With r2SCAN, we obtain for tetragonal InPd14Y (space group P4/mmm, No. 123) a density of states at the Fermi energy of 0.91 per eV per atom.
Calculations on trigonal Cu2ThKP2 (space group P-3m1, No. 164) with r2SCAN yield a density of states at the Fermi energy of 0.36 per eV per atom.
Calculations on hexagonal BiSc4P3 (space group P6_3/mmc, No. 194) with r2SCAN yield a density of states at the Fermi energy of 0.28 per eV per atom.
Calculations on tetragonal GaPd5Mg (space group P4/mmm, No. 123) with r2SCAN yield a density of states at the Fermi energy of 0.43 per eV per atom.
Calculations on monoclinic AgPd8As2 (space group C2/m, No. 12) with r2SCAN yield a density of states at the Fermi energy of 0.41 per eV per atom.
With r2SCAN, we obtain for orthorhombic Sn8CoLa4 (space group Pmm2, No. 25) a density of states at the Fermi energy of 0.40 per eV per atom.
Calculations on tetragonal ZrSc2Si2 (space group P4/mbm, No. 127) with r2SCAN yield a density of states at the Fermi energy of 0.71 per eV per atom.
With r2SCAN, we obtain for MnAgZn (space group P4/nmm) a density of states at the Fermi energy of 0.41 per eV per atom.
Calculations on monoclinic Zn3Au2Pd4 (space group C2/m, No. 12) with r2SCAN yield a density of states at the Fermi energy of 0.32 per eV per atom.
Calculations on rhombohedral CdHgPo2 (space group R3m, No. 160) with r2SCAN+rVV10 yield a density of states at the Fermi energy of 0.010 per eV per atom.
Calculations on CuPtPSe2 (space group Cmc21) with r2SCAN yield a density of states at the Fermi energy of 0.078 per eV per atom.
With r2SCAN, we obtain for rhombohedral SnCrSe2 (space group R-3m, No. 166) a density of states at the Fermi energy of 0.32 per eV per atom.